Simulation summary

rVV10 run on orthorhombic VClBr3 (Pmn2_1, #31), 3 GPa finished: D(E) averaged from about 0.2 eV below to about 0.2 eV above EF = 0.848 states/eV per atom, spin polarization ratio near the Fermi energy = 100 %, maximum spin magnetic moment on a single atom = 0.932 μ_B
HSE06 run on orthorhombic Ca2Pd2Sn (Immm, #71) finished: D(E) averaged from about 0.2 eV below to about 0.2 eV above EF = 0.376 states/eV per atom
LDA run on Pt6GaGe (I-42m) finished: D(E) averaged from about 0.2 eV below to about 0.2 eV above EF = 0.542 states/eV per atom
LDA run on Y2ScAl6 (P6/mmm), on the lattice of Y2ScGa6 (remark: doubtful) finished: D(E) averaged from about 0.2 eV below to about 0.2 eV above EF = 0.547 states/eV per atom
SCAN+rVV10 run on tetragonal CaRhN (P4_2/mmc, #131) finished: D(E) averaged from about 0.2 eV below to about 0.2 eV above EF = 0.418 states/eV per atom
PBEsol run on tetragonal BaCdIn3 (I-4m2, #119), uniaxially strained by +2% along [100] finished: D(E) averaged from about 0.2 eV below to about 0.2 eV above EF = 0.363 states/eV per atom, strain energy = 1.402 meV/atom, σ (uniaxial, tension positive) = 0.737 GPa
HISS run on hexagonal SrAg5 (P6/mmm, #191), lattice parameters set to SrMg5 values finished: D(E) averaged from about 0.2 eV below to about 0.2 eV above EF = 0.407 states/eV per atom
r2SCAN run on orthorhombic ordered CdS0.25Se0.25Te0.5 (Pmm2, #25) finished: D(E) averaged from about 0.2 eV below to about 0.2 eV above EF = 0.165 states/eV per atom
HSE06 run on rhombohedral SrCu4Sb2 (R-3m, #166), lattice parameters set to SrCu4As2 values finished: D(E) averaged from about 0.2 eV below to about 0.2 eV above EF = 0.181 states/eV per atom
vdW-DF-cx run on monoclinic PdNb2S4Se2 (C2/m, #12) finished: D(E) averaged from about 0.2 eV below to about 0.2 eV above EF = 0.171 states/eV per atom
HSE06 run on cubic ZnSn (Pm-3m, #221) finished: D(E) averaged from about 0.2 eV below to about 0.2 eV above EF = 0.407 states/eV per atom, Fermi velocity averaged over the Fermi surface = 15.17 10⁵ m/s
rVV10 run on trigonal TiPt2S2Se4 (P3m1, #156) finished: D(E) averaged from about 0.2 eV below to about 0.2 eV above EF = 0.312 states/eV per atom, Hill-averaged shear modulus GH = 26.12 GPa, polycrystalline Young's modulus (Hill) = 66.07 GPa, C11 = 137.8 GPa, C12 = 44.94 GPa, C13 = 26.39 GPa
HISS+SOC run on CuIn4 (Pm-3m) (remark: doubtful) finished: D(E) averaged from about 0.2 eV below to about 0.2 eV above EF = 0.333 states/eV per atom
PBEsol run on tetragonal TiPtZn (P4/nmm, #129) finished: D(E) averaged from about 0.2 eV below to about 0.2 eV above EF = 0.674 states/eV per atom, intraband plasma frequency ωp (isotropic average) = 3.190 eV, intraband plasma frequency ωp (E ∥ ab) = 2.968 eV, c-axis Drude plasma frequency = 3.592 eV, orientation-averaged ρλ product = 16.69 10⁻¹⁶ Ω m², ab-plane ρ × λ = 18.23 10⁻¹⁶ Ω m²
PBEsol run on rhombohedral Lu2SbTe (R3m, #160), lattice parameters set to Y2SbTe values finished: D(E) averaged from about 0.2 eV below to about 0.2 eV above EF = 0.588 states/eV per atom, Fermi velocity averaged over the Fermi surface = 3.622 10⁵ m/s, intraband plasma frequency ωp (isotropic average) = 2.905 eV, intraband plasma frequency ωp (E ∥ ab) = 3.348 eV, c-axis Drude plasma frequency = 1.704 eV, orientation-averaged ρλ product = 23.12 10⁻¹⁶ Ω m²
rSCAN run on orthorhombic Mo2RhCu (Pmmm, #47) finished: D(E) averaged from about 0.2 eV below to about 0.2 eV above EF = 0.635 states/eV per atom, Fermi velocity averaged over the Fermi surface = 4.763 10⁵ m/s
rSCAN run on tetragonal Pt5CdP (P4/mmm, #123) finished: D(E) averaged from about 0.2 eV below to about 0.2 eV above EF = 0.403 states/eV per atom
PBEsol run on orthorhombic Zr2Fe2Al (Immm, #71) finished: D(E) averaged from about 0.2 eV below to about 0.2 eV above EF = 0.753 states/eV per atom, Hill-averaged shear modulus GH = 50.16 GPa, polycrystalline Young's modulus (Hill) = 135.9 GPa, Poisson's ratio (Hill) = 0.354, polycrystalline longitudinal sound velocity = 5.727 km/s, transverse acoustic velocity vT in polycrystalline form = 2.720 km/s
r2SCAN+SOC run on Ta2CSb (P63/mmc) finished: D(E) averaged from about 0.2 eV below to about 0.2 eV above EF = 0.403 states/eV per atom
LDA run on trigonal InAl2PSb2 (P3m1, #156) finished: D(E) averaged from about 0.2 eV below to about 0.2 eV above EF = 0.047 states/eV per atom
LDA run on Nb4Mo3Ru (Pmmm) finished: D(E) averaged from about 0.2 eV below to about 0.2 eV above EF = 0.595 states/eV per atom
MS0 run on tetragonal Y2ZnIn (P4/mmm, #123), uniaxially strained by -2.4% along [001] finished: D(E) averaged from about 0.2 eV below to about 0.2 eV above EF = 0.659 states/eV per atom, Fermi velocity averaged over the Fermi surface = 3.571 10⁵ m/s, strain energy = 3.256 meV/atom, σ (uniaxial, tension positive) = -1.707 GPa
WC run on orthorhombic Sc4AgAl3 (Pmmm, #47) finished: D(E) averaged from about 0.2 eV below to about 0.2 eV above EF = 0.710 states/eV per atom
v2-sregTM run on ZrHfN2 (Pmmn), on the lattice of ZrTiN2 finished: D(E) averaged from about 0.2 eV below to about 0.2 eV above EF = 0.284 states/eV per atom
optB88-vdW run on Y4N3 (Pm-3m) finished: D(E) averaged from about 0.2 eV below to about 0.2 eV above EF = 0.366 states/eV per atom
LDA run on Li3Zn (P63/mmc) finished: D(E) averaged from about 0.2 eV below to about 0.2 eV above EF = 0.386 states/eV per atom
r2SCAN run on tetragonal ordered MgCd1.5Zn0.5Sc (P-4m2, #115) finished: D(E) averaged from about 0.2 eV below to about 0.2 eV above EF = 0.347 states/eV per atom
SCAN run on orthorhombic Ta5Fe (Cmmm, #65) finished: D(E) averaged from about 0.2 eV below to about 0.2 eV above EF = 0.718 states/eV per atom
N12 run on NbPt3 (Pm-3m) finished: D(E) averaged from about 0.2 eV below to about 0.2 eV above EF = 1.403 states/eV per atom, Fermi velocity averaged over the Fermi surface = 2.439 10⁵ m/s
HSE06 run on tetragonal BaCuGaSn2 (I4mm, #107), lattice parameters set to BaPtGaSn2 values finished: D(E) averaged from about 0.2 eV below to about 0.2 eV above EF = 0.311 states/eV per atom
MS2 run on tetragonal TaRh (P4/mmm, #123) finished: D(E) averaged from about 0.2 eV below to about 0.2 eV above EF = 0.768 states/eV per atom, Fermi velocity averaged over the Fermi surface = 6.130 10⁵ m/s
LDA run on cubic ordered InAs0.25P0.75 (Pm-3m, #221), uniaxially strained by -1% along [110] finished: D(E) averaged from about 0.2 eV below to about 0.2 eV above EF = 0.582 states/eV per atom